[DFT (PBEsol)] InGaZnO4 (amorphous, surface OH: 6.9 nm⁻²), band of the Ga-O stretch of O bonded to Ga and Si (mixed with the Si-O stretch of O bonded to Ga and Si; 2 modes per cell) at the reacting site after the step O-H* + O-SiH3* → (O)2SiH2* + H2 (earlier: SiH3(NiPr2) binds at O-H and loses NiPr2 as HNiPr2), in-plane cell area of 1.2 nm² (remark: one small patch, and a learned potential made the glass; the product may have lower forms): mean length of the stretching bonds = 1.802 Å
[binary-encounter-Bethe (BEB) theory on G0W0 levels//ωB97X-D3(BJ)] gaseous AlMe2(Me-amd), name: (N,N'-dimethylacetamidinato)dimethylaluminium (remark: not checked against measurements): total electron-impact ionization cross section at 10 eV = 0.403 Å², total electron-impact ionization cross section at 12 eV = 1.35 Å², total electron-impact ionization cross section at 15 eV = 3.99 Å², total electron-impact ionization cross section at 20 eV = 9.74 Å², total electron-impact ionization cross section at 30 eV = 17.9 Å², total electron-impact ionization cross section at 50 eV = 24.3 Å²
[rev-vdW-DF2] the reaction N2O* → N2* + O* on Ir(111) precovered with 3.1 acac per nm², 1.61 nm² cell, acac: acetylacetonate (remark: the layer has a lower arrangement that the search missed; the search may have missed a lower arrangement of the layer): N-O distance in the transition state (breaking bond) = 1.54 Å, magnitude of the transition state's imaginary frequency (rigid slab) = 358 cm-1, net Bader charge on the adsorbate in the transition state = -0.92 e, zero-point correction to the forward barrier = -0.03 eV
[r2SCAN molecular dynamics] pristine Ru(0001) after an uptake of 1.3 O atoms nm⁻², recoil ejection of RuO from the surface, recoil of 10.3 eV along the outward normal given to the entire RuO group with the ligands it shares with neighbours, 9 Ru–Ru and 2 O–Ru surface bonds, Ru 1.09 Å beneath the top atom, cell area 0.76 nm², 0 K, one trajectory: gain in potential energy (at 14.13 fs) = 1.67 eV, gain in potential energy (at 28.37 fs) = 3.31 eV, gain in potential energy (at 44.06 fs) = 4.39 eV, gain in potential energy (at 64.56 fs) = 5.56 eV, gain in potential energy (at 88.56 fs) = 7.03 eV, gain in potential energy (at 115.56 fs) = 8.30 eV
[r2SCAN meta-GGA] monoclinic ZrO2, N dopant on an O site (N_O), O site type: 3 × Zr at mean 2.09 Å, spin polarization 1 μB at q = +4 and 0 μB at q = +3, metastable minimum used for q = +4 (remark: it has rearranged away from the named sites; one charge is never the lowest (negative U); the spin is unsure; such barriers missed their lab check, and real ones can be far lower): classical capture barrier from the configuration-coordinate curves (electron capture at charge +4) = 1.39 eV
[HSE06 hybrid DFT] Cl_O in amorphous In-Ga-Zn-O (In:Ga:Zn = 2:1:2), O site, defect-free cell: d(O–Zn) = 1.88 Å, d(O–Ga) = 2.07 Å, d(O–In) = 2.16, 2.34 Å (remark: a learned potential made the glass; not checked against measurements; one site in one model; includes a lasting rearrangement of the glass): Fermi level, counted upwards from the conduction band minimum, at which the ion takes two electrons and parts into a neutral O vacancy and a distant ion (charge +1) = 0.79 eV
[HSE06 hybrid DFT] α-quartz SiO2 in P3221, Al on Si's site next to Ga on Si's site, charge -1, spin 1/2, about C1 symmetry, nucleus: Si with 4 O at 1.58 to 1.62 Å, 3.4 Å from the atom with the most spin (remark: the isotropic part lacks core polarization): isotropic ²⁹Si hyperfine coupling a = 0.97 MHz, axial ²⁹Si hyperfine coupling b (A∥ = a + 2b) = -0.38 MHz
[PBE0-D3(BJ)//ωB97X-D3(BJ)] prereaction complex for gas-phase formation of MoH(C6H6)I(CO)2 from Mo(C6H6)(CO)2 and HI by oxidative addition (OA), total electron spin 0 (remark: not checked against measurements): enthalpy at 298 K relative to the separated reactants = -88.5 kJ/mol
[PBE0-D3(BJ)//ωB97X-D3(BJ)] reaction of Ta(CH3O)3Cl2 with CH3OH to form Ta(CH3O)4Cl and HCl in the gas phase (remark: the same calculation in ωB97M-V missed its lab check on transition metals' reaction enthalpies): reaction enthalpy at 298 K = 10.5 kJ/mol
[HSE06 hybrid DFT] beta-Si3N4, vacancy-Hf pair (v_N–Hf_Si), ground-state configuration in each charge state (remark: not checked against measurements): change in formation energy at a hydrostatic volume change of -1.5% (charge +1, Fermi level at the valence band top) = 115 meV, change in formation energy at a hydrostatic volume change of +1.5% (charge +1, Fermi level at the valence band top) = -126 meV, change in formation energy at -2% biaxial strain in the (001) plane (charge +1, Fermi level at the valence band top) = 147 meV, change in formation energy at +2% biaxial strain in the (001) plane (charge +1, Fermi level at the valence band top) = -308 meV, change in formation energy at -1% strain under uniaxial stress along [100] in the most favourable orientation (charge +1, Fermi level at the valence band top) = -45 meV, change in formation energy at +1% strain under uniaxial stress along [100] in the most favourable orientation (charge +1, Fermi level at the valence band top) = -112 meV
[r2SCAN-D4/SMD//B3LYP-D4 with no outer waters] substitution step from [Ru(OH)4(H2O)2] + H3PO4 to [Ru(H2PO4)(OH)3(H2O)2] + H2O in water, ligand, in any protonation state: phosphate (remark: not checked against measurements, and ωB97M-V/SMD's mean absolute error on binding constants is 9.3 log units): log10 of the equilibrium constant at 25 °C = 9.3
[r2SCAN with half a core hole] a-InGaZnO (In:Ga:Zn = 1:4:1), O atom (neighbours Ga at 1.86 Å (which has 4 O), Ga at 1.87 Å (4 O), Zn at 2.32 Å (5 O), In at 2.42 Å (4 O); 3.23 Å from the defect) at an O vacancy (charge 0; the missing O was bonded to 1 In and 1 Ga; nearest metals Ga at 1.6 Å, In at 1.7 Å, Ga at 2.8 Å, Zn at 3.0 Å and Ga at 3.7 Å) (remark: such values missed their lab check; a learned potential made the glass): shift of the onset of the O K-edge absorption (relative to the same atom without the defect) = -0.30 eV, shift of the centroid of the O K-edge absorption (relative to the same atom without the defect) = 0.04 eV
[binary-encounter-Bethe (BEB) theory on Hartree-Fock orbitals with an ωB97M-V threshold] gaseous P(SiMe3)Cl2, name: dichloro(trimethylsilyl)phosphine (remark: not checked against measurements): electron-impact ionization rate coefficient (Maxwellian electrons, kT = 2 eV) = 5.4e-16 m³/s, electron-impact ionization rate coefficient (Maxwellian electrons, kT = 3 eV) = 4.2e-15 m³/s, electron-impact ionization rate coefficient (Maxwellian electrons, kT = 5 eV) = 2.8e-14 m³/s, electron-impact ionization rate coefficient (Maxwellian electrons, kT = 10 eV) = 1.5e-13 m³/s
[ωB97M-V//ωB97X-D3(BJ)] the product complex of the gas-phase ligand exchange MoO2(acac)2 + Zn(C2H5)2 → MoO2(C2H5)(acac) + Zn(C2H5)(acac), singlet; acac: acetylacetonate (remark: not checked against measurements): enthalpy at 298 K relative to the separated reactants = -108.2 kJ/mol
[HSE06 ΔSCF] SiO2 on (1-100)-oriented SiC (4H polytype), C atom (bonded to 1 H at 1.10 Å and 3 Si at 1.86 to 1.87 Å; bonded to the added H; 1.1 Å into the 4H-SiC from the interface) at interstitial H (charge 0; spin moment 1 μB; 0.1 Å into the 4H-SiC from the interface) in a stack (remark: atoms' shifts narrowly missed their lab check; one small model of the interface; the mean of any spin-split line): core-level C 1s binding-energy shift (relative to the same atom without the defect) = -0.15 eV
[optB88-vdW//rev-vdW-DF2] Al(CH2CHCH2)I adsorbed on Al-terminated NiAl(100) (remark: the same calculation in rev-vdW-DF2 missed its lab check): formation energy (against Al(s), CH4(g), HI(g) and H2(g)) = -0.51 eV
[ωB97M-V/SMD//B3LYP-D4] breaking of the Ge-O bond in a cluster model of SiGe, GeH2(SiH3)-OH, on reaction with F⁻ in the aqueous phase, microsolvated by 3 extra waters, 1 mol/L etchant, associative route (remark: this method missed its lab check): Gibbs energy of the intermediate relative to the separated reactants (adduct, 25 °C) = 43.3 kJ/mol, Gibbs energy of the product complex relative to the separated reactants (25 °C) = 81.9 kJ/mol
[HSE06 hybrid DFT] cubic Y2O3 in Ia-3, Al dopant on an Y site (Al_Y), charge -1, spin 1/2, on the Y site with 6 O at a mean 2.28 Å, about C1 symmetry, nucleus: O with 4 Y at 2.22 to 2.31 Å, 4.2 Å from the atom with the most spin: principal ¹⁷O hyperfine value (smallest in size) = -14.0 MHz, principal ¹⁷O hyperfine value (middle in size) = -14.7 MHz, principal ¹⁷O hyperfine value (largest in size) = -24.9 MHz, core-polarization part of the isotropic ¹⁷O hyperfine coupling = 2.08 MHz
[r2SCAN+rVV10] SiHCl3 adsorbed on fluorinated rutile TiO2(110), with 5.2 terminal F and 5.2 bridging F per nm², coverage 0.87 per nm², intact (remark: the surface is metastable, as it has a lower form; at best metastable, as a reacted form is lower in r2SCAN+rVV10): net Bader charge on the adsorbate = 0.04 e, vacuum level shift on adsorption = -0.28 eV
[ωB97M-V//ωB97X-D3(BJ)] gas-phase ligand-exchange reaction SnH2(CH3)2 + AlH3 → SnH3(CH3) + AlH2(CH3) (remark: not checked against measurements): reaction enthalpy at 298 K = -22.3 kJ/mol, Gibbs energy of reaction at 100 °C and 1 bar = -28.7 kJ/mol, Gibbs energy of reaction at 200 °C and 1 bar = -30.4 kJ/mol, Gibbs energy of reaction at 300 °C and 1 bar = -32.0 kJ/mol, Gibbs energy of reaction at 400 °C and 1 bar = -33.7 kJ/mol
[PBEsol on r2SCAN geometries] densified a-SiO2 with one extra Rh atom, q = +1, midgap Fermi level, mean over the most stable site in each supercell (remark: not checked against measurements; the glass is a bond-switching model): solution energy (against bulk Rh) = 4.44 eV, solution energy (against a free Rh atom) = -2.23 eV
[optB88-vdW//rev-vdW-DF2] reaction W((CH3)3CN)2(N(CH3)2)2(g) → W(s) + 2 CH3C(CH2)CH3(g) + 2 C2H2(g) + 5 H2(g) + 2 N2(g) (remark: this method missed its lab check, putting depositions too far uphill): electronic reaction energy = 8.81 eV, reaction free energy with each gas at 1 bar (200 °C) = 0.55 eV, reaction free energy with each gas at 1 bar (300 °C) = -0.85 eV, reaction free energy with each gas at 1 bar (400 °C) = -2.28 eV
[PBEsol (partly with r2SCAN force constants) + T-matrix and Boltzmann transport] wurtzite GaN in P63mc, Ce on Ga's site, charge +1, no free-carrier scattering, 1e20 defects/cm³, averaged over directions (remark: the same calculation in r2SCAN missed its lab check on dopants that give free carriers; the defect's scattering is probably a little low): lattice thermal conductivity at 300 K (free paths limited by boundaries to 20 nm) = 15.8 W/(m K), lattice thermal conductivity at 300 K (free paths limited by boundaries to 100 nm) = 33.5 W/(m K), lattice thermal conductivity at 300 K (free paths limited by boundaries to 1000 nm) = 54.4 W/(m K)
[HSE06 hybrid DFT] an N dangling bond (backed by three Ga) with added H near the interface of Si3N4 on GaN(1-100), 1.1 Å into the GaN from interface 2 (remark: one site in one model; a lower structure may be missing; not checked against measurements): passivation reaction energy (negative if exothermic) exchanging atoms with H2 molecules (Fermi level at mid-gap of GaN) = -2.39 eV